According to PBE0-D3(BJ)//ωB97X-D3(BJ), the gas-phase dissociative electron attachment e⁻ + HfCl4(thf) → HfCl3(thf)⁻ + Cl (thf: tetrahydrofuran) (remark: not checked against measurements) has a thermodynamic energy threshold E_thr at 0 K of 4.52 eV. According to CCSD(T)//ωB97X-D3(BJ), O⁻ production by DEA to gas-phase IrO₂(OH) with IrO(OH) as the neutral fragment (remark: not checked against measurements; some of this molecule's thresholds have a large triples correction) has a thermodynamic energy threshold E_thr at 0 K of 3.13 eV. According to ωB97M-V//ωB97X-D3(BJ), the gas-phase dissociative electron attachment e⁻ + BMeF → BF + CH3⁻ (remark: not checked against measurements) has a thermodynamic energy threshold E_thr at 0 K of 2.00 eV. According to B2GP-PLYP-D3(BJ)//ωB97X-D3(BJ), the reaction GaHBr(g) + e⁻ → GaH⁻(g) + Br(g) (remark: not checked against measurements) has a thermodynamic energy threshold E_thr at 0 K of 2.33 eV.